Calculated properties

Calculations on the gas-phase reaction Ge(tBu)Cl3 → GeCl3 + tBu with PBE0-D3(BJ) yield a Ge-C distance to the leaving ligand in the reactant of 1.963 Å, a total Wiberg-Mayer bond order to the leaving ligand of 0.81, a relaxed force constant of the bond that breaks of 224 N/m, a Bader charge on the leaving ligand in the reactant of -0.16 e and an electronic dissociation energy to unrelaxed fragments of 326 kJ/mol.
With PBE0-D3(BJ), we obtain for the gas-phase reaction GeMe3(Me-amd) → GeMe2(Me-amd) + Me (Me-amd: N,N'-dimethylacetamidinato) a Ge-C distance to the leaving ligand in the reactant of 1.956 Å, a total Wiberg-Mayer bond order to the leaving ligand of 0.89, a relaxed force constant of the bond that breaks of 249 N/m, a Bader charge on the leaving ligand in the reactant of -0.42 e and an electronic dissociation energy to unrelaxed fragments of 382 kJ/mol.
Calculations on the gas-phase reaction GeMe(NH2)3 → Ge(NH2)3 + Me with PBE0-D3(BJ) yield a Ge-C distance to the leaving ligand in the reactant of 1.938 Å, a total Wiberg-Mayer bond order to the leaving ligand of 0.86, a relaxed force constant of the bond that breaks of 267 N/m, a Bader charge on the leaving ligand in the reactant of -0.38 e and an electronic dissociation energy to unrelaxed fragments of 377 kJ/mol.
With PBE0-D3(BJ), we obtain for the gas-phase reaction GeMe3Cl → GeMe2Cl + Me a Ge-C distance to the leaving ligand in the reactant of 1.938 Å, a total Wiberg-Mayer bond order to the leaving ligand of 0.91, a relaxed force constant of the bond that breaks of 266 N/m, a Bader charge on the leaving ligand in the reactant of -0.36 e and an electronic dissociation energy to unrelaxed fragments of 374 kJ/mol.
With PBE0-D3(BJ), we obtain for the gas-phase reaction GeMe3(NMe2) → GeMe2(NMe2) + Me a Ge-C distance to the leaving ligand in the reactant of 1.956 Å, a total Wiberg-Mayer bond order to the leaving ligand of 0.87, a relaxed force constant of the bond that breaks of 248 N/m, a Bader charge on the leaving ligand in the reactant of -0.40 e and an electronic dissociation energy to unrelaxed fragments of 362 kJ/mol.